Within HSE06 on r²SCAN geometries, Mo on Si's site at the Si core of the basal 30° Shockley partial in SiC (P63mc) (4H polytype, Burgers vector 1/3⟨1-100⟩, line along ⟨11-20⟩, glide plane (0001), core structure: glide set, with its core atoms paired along the line, one defect per 12.3 Å of line) (remark: the same calculation in r2SCAN missed its lab check in Si) is found to have a defect–dislocation binding energy at E_F = E_V + 0.72 eV, positive for attraction of 0.79 eV and a defect–dislocation binding energy at E_F = E_V + 2.96 eV, positive for attraction of 0.97 eV.